tetragonal Cu1 Pd6 Zn2 (301) surface (P4₂/mnm, #136), slab: large
functional: DFT (r2SCAN)
adsorption energy of OOH by r2SCAN: 3.575 eV